Calculated properties

At the HSE06 on r2SCAN+rVV10 geometries level, wurtzite AlN with Be on 8.33% of the cation sites and Si on 8.33% of the cation sites (stress-free, one quasi-random Al40Be4Si4N48 cell) (remark: this method missed its lab check) shows a computed band-gap energy (counting any defect levels) of 5.28 eV.
At the r2SCAN+rVV10 level, SiH2Cl2/GaP(110), clean surface (coverage 0.80 per nm², reacted: split into SiH2Cl (on P) and Cl (on Ga), 1 Si-Cl bond opened) (remark: this method missed its lab check; other products may be lower) shows a reactive adsorption energy relative to the gas-phase molecule (negative = exothermic) of -1.35 eV.
At the PBEsol level, the band of the O-H stretch of hydrogen-bonded OH bonded to three Al (the lower in wavenumber of 2 such; one mode per cell) at the reacting site after the step O-H* + HfCl4 → O-HfCl3* + HCl on hydroxylated α-Al2O3(1-102), with 4.1 terminal OH and 4.1 bridging OH per nm² (1.2 nm² cell) (remark: not checked against measurements; the product may have lower forms; rough, from few k-points) shows an in-plane infrared intensity I_x + I_y per cell of 2300 km/mol.
According to DD-PBE0 on HSE06 geometries, the W–Zr complex (W(Hf)–Zr(Hf)) in baddeleyite-type hafnium oxide (charge 0, spin 1, about C1 symmetry, nucleus: Hf with 7 O at 2.05 to 2.24 Å, 3.42 Å from the atom with the most spin) has a Voronoi spin population of the atom of 0.004 electrons.